Computed values

| compound | space group | theory | result |
|---|---|---|---|
| natrite (Na2CO3) | - | r2SCAN | mean Bader atomic volume of sodium 8.2 Å^3; mean Bader atomic volume of carbon 3.3 Å^3; mean Bader atomic volume of oxygen 15.9 Å^3 |
| CoPd2Al2 | No. 65 | r2SCAN | mean Bader atomic volume of cobalt 18.0 Å^3; mean Bader atomic volume of palladium 19.8 Å^3; mean Bader atomic volume of aluminum 5.2 Å^3 |
| KLiInCl3 | No. 11 | r2SCAN+rVV10 | mean Bader atomic volume of potassium 20.6 Å^3; mean Bader atomic volume of lithium 3.6 Å^3; mean Bader atomic volume of indium 33.6 Å^3; mean Bader atomic volume of chlorine 34.1 Å^3 |
| TbNi4As2 | P42/mnm | r2SCAN | mean Bader atomic volume of terbium 15.4 Å^3; mean Bader atomic volume of nickel 11.9 Å^3; mean Bader atomic volume of arsenic 17.2 Å^3 |
| Pd5AuIn2 | Pbam | r2SCAN | mean Bader atomic volume of palladium 16.5 Å^3; mean Bader atomic volume of gold 18.6 Å^3; mean Bader atomic volume of indium 14.7 Å^3 |
| Cu2Zn6Al | No. 12 | r2SCAN | mean Bader atomic volume of copper 14.4 Å^3; mean Bader atomic volume of zinc 13.8 Å^3; mean Bader atomic volume of aluminum 10.3 Å^3 |
| Ba6PtS | No. 148 | r2SCAN | mean Bader atomic volume of barium 52.4 Å^3; mean Bader atomic volume of platinum 52.7 Å^3; mean Bader atomic volume of sulfur 38.8 Å^3 |
| B2 TiPt | No. 221 | r2SCAN | mean Bader atomic volume of titanium 9.5 Å^3; mean Bader atomic volume of platinum 22.1 Å^3 |
| ZrTiTe | No. 62 | r2SCAN | mean Bader atomic volume of zirconium 17.8 Å^3; mean Bader atomic volume of titanium 13.8 Å^3; mean Bader atomic volume of tellurium 29.2 Å^3 |
| CaWO4 | No. 13 | r2SCAN | mean Bader atomic volume of calcium 11.6 Å^3; mean Bader atomic volume of tungsten 9.1 Å^3; mean Bader atomic volume of oxygen 13.9 Å^3 |
| W2As3 | C2/m | r2SCAN | mean Bader atomic volume of tungsten 15.0 Å^3; mean Bader atomic volume of arsenic 19.1 Å^3 |
| Na2LiNpCl8 | No. 10 | r2SCAN+U | mean Bader atomic volume of sodium 9.8 Å^3; mean Bader atomic volume of lithium 4.2 Å^3; mean Bader atomic volume of neptunium 17.1 Å^3; mean Bader atomic volume of chlorine 35.1 Å^3 |